Compound	Case	Functional	Remark	Solute binding energy at the most stable site relative to a substitutional site in bulk WSi2, negative if bound [eV]
tetragonal WSi2(110) ∥ 3C-SiC(111) (Si-terminated) coincidence interface with Mn on an W site	area per solute 0.71 nm², supercell with 4:9 surface cells, rotation angle 0.2°, in-plane strains in SiC of -1.7% and -2.5%	PBEsol	not checked against measurements; an idealized interface, with no sites tried inside the SiC	-1.22